DFT results

Within r²SCAN on r²SCAN+rVV10 geometries, a surface Cu atom (bonded to 9 Cu, and to B and Br of the adsorbate; 0.1 Å above the adsorbate-free surface's top heavy atom; one of 3 alike) beside intact adsorbed BBr3 on bare Cu(111) (coverage 1.14 per nm²) (remark: at best metastable, as a reacted form is lower) is found to have a ground-state q_Bader(Cu) of 0.10 e and a q_Bader(Cu) with the core hole (hole charge included) of 0.61 e. Within transition-state theory on rev-vdW-DF2//r²SCAN+rVV10 (no better than guessing on published processes), the initial uptake of bis(tert-butylimido)bis(dimethylamido)molybdenum with no inhibitor on bare Pt(111) versus amorphous SiO2 with 4.1 OH per nm² (precursor at 10 Pa) (remark: this method missed its lab check on sticking probabilities; first steps on ideal surfaces, not a film's selectivity; one patch of a glass that a learned potential made; the slab has a lower form; this approach missed its lab check on selectivity; uptake on Pt(111) may be too high; uptake on SiO2 may be too high) is found to have a decadic logarithm of the uptake rate ratio r(Pt(111))/r(SiO2) at 150 °C of 0.0, a decadic logarithm of the uptake rate ratio r(Pt(111))/r(SiO2) at 250 °C of 0.0 and a decadic logarithm of the uptake rate ratio r(Pt(111))/r(SiO2) at 350 °C of 0.0. F on O's site next to a vacancy of Ge in rutile GeO2 (space group P42/mnm) (charge -2, spin 1/2, about Cs symmetry, nucleus: O with 2 Ge at 1.77 to 1.78 Å, 2.79 Å from the atom with the most spin, mean of 2 alike) was studied in r²SCAN on HSE06 geometries (remark: the sign means little, as η is near 1), where its eQV_zz/h at the ¹⁷O nucleus equals -6.50 MHz. Within transition-state theory on r²SCAN+rVV10 (no better than guessing on published processes), the initial uptake of B2H6 with no inhibitor on bare (100)-oriented Si substrate with p(2×2)-ordered buckled dimers vs. an a-SiO2 substrate with 4.1 surface OH groups/nm² (precursor partial pressure 10 Pa) (remark: this method missed its lab check on sticking probabilities; first steps on ideal surfaces, not a film's selectivity; one patch of a glass that a learned potential made; the limits are for a further step that takes 1 s or no time; the slab has a lower form; this approach missed its lab check on selectivity; uptake on bare Si may be too low) is found to have a decadic logarithm of the rate of uptake on adsorbate-free Si normalised to that on SiO2 (lower bound, 500 °C) of 3.7, a decadic logarithm of the rate of uptake on adsorbate-free Si normalised to that on SiO2 (lower bound, 600 °C) of 1.8, an upper limit at 500 °C of log10(uptake rate on bare Si / uptake rate on SiO2) of 5.8 and an upper limit at 600 °C of log10(uptake rate on bare Si / uptake rate on SiO2) of 5.1. Tantalum in an interstitial position in gamma-indium(II) selenide was studied in r²SCAN+rVV10 (remark: this charge state isn't settled), where its QTAIM charge of the Ta atom with the defect in the 0 charge state equals 1.25 e. Within r²SCAN+rVV10//rev-vdW-DF2, cyclo[CH(SiI2)CHCHCHCH] adsorbed on Ni/Si-terminated NiSi(010) (axes b < a < c) (remark: the same calculation in rev-vdW-DF2 missed its lab check; a bond is so stretched that an adsorbate may be little more than its pieces) is found to have an energy of formation from HI(g), SiH4(g), CH4(g) and H2(g) of 1.53 eV. non-crystalline Mo3Al (melt-quench model) was studied in LDA on PBEsol geometries (remark: a learned potential made the glass), where its DOS at the Fermi level equals 0.71 states/(eV atom) and its energy above the Pm-3n crystal equals 0.411 eV/atom. A C atom (bonded to 2 N, and to Si of the surface) of intact adsorbed 1,3-dimethylimidazol-2-ylidene on dimerized Si(100) (2×1) with a monolayer of Cl, one on each dimer atom (surface coverage 0.85 nm⁻²) was studied in HSE06 ΔSCF on r²SCAN+rVV10 geometries (remark: a bond of the surface opens; less sure, as electrons probably drifted into a level that the hole pulls down), where its C 1s BE (vs. E_vac of the adsorbate-free surface, one-point calibration to experiment) equals 292.33 eV. pseudomorphic W/Pt(100) was studied in GGA-PBEsol (remark: the same calculation in r2SCAN+rVV10 missed its lab check on wetting), where its energy per atom to add ML 1, referenced to strain-free bulk metal (negative if wetting) equals 0.63 eV, its energy change per atom on transferring metal from its unstrained bulk to monolayer 2 equals 0.01 eV, its energy change per atom on transferring metal from its unstrained bulk to monolayer 3 equals 0.52 eV, its γ(1 ML/substrate) − γ(bare substrate), with μ_metal = E_bulk equals 1.32 J/m2, its Eb per atom at 1 ML vs. free atoms (positive = bound) equals 8.51 eV and its energy per film atom to move the first monolayer from on top of the substrate to just below its top layer equals -1.78 eV. Within rev-vdW-DF2//r²SCAN+rVV10, the reaction O-H* + MoCl5 → O-MoCl4* + HCl at a full inhibitor layer of phenylphosphonic acid (bound by PhPO3H2 + OH* → PC6H6O3* + H2O; 3.4 per nm²), less one molecule per cell, on amorphous SiO2 with 4.1 OH per nm² (1.45 nm² cell) (remark: not checked against measurements; from a constrained structure, not a true saddle; one patch of a glass that a learned potential made; the slab has a lower form) is found to have a transition-state energy referenced to the reactants at infinite separation of 0.77 eV, an activation barrier from the adsorbed state of 2.32 eV and a transition-state energy difference between the inhibited and uninhibited surfaces (inhibited − uninhibited, each at its best site) of 1.08 eV. A C atom (bonded to 2 H, C and Ga, and to Al of the surface) of intact adsorbed GaEt3 on clean (0001)-oriented α-Al2O3 surface (surface coverage 0.73 nm⁻²) was studied in r²SCAN ΔSCF on r²SCAN+rVV10 geometries (remark: not checked against measurements; at best metastable, as a reacted form is lower), where its core-level C 1s binding-energy shift (relative to C bonded to 2 H, C and Ga in gaseous GaEt3) equals -0.14 eV, its initial-state part of the C 1s shift (relative to C bonded to 2 H, C and Ga in gaseous GaEt3) equals 0.78 eV and its final-state (screening) part of the C 1s shift (relative to C bonded to 2 H, C and Ga in gaseous GaEt3) equals -0.92 eV. the cleavage of the Ge-H bond in Ge(GeH3)2(OH)-H (Ge cluster model) by aqueous OH⁻ (3 additional explicit water molecules, 1 M etchant, associative mechanism) was studied in ωB97M-V/SMD//B3LYP-D4 (remark: this method missed its lab check; the change with temperature is unreliable; rough, as its top isn't a saddle; ωB97M-V's barriers for Ge and SiGe are far above those from measured etch rates), where its effective activation Gibbs energy at 80 °C (maximum rise above the lowest preceding minimum, reactants included) equals 109.2 kJ/mol and its log10 of the Eyring rate constant per bond (s⁻¹) at 80 °C and 1 M etchant equals -3.3.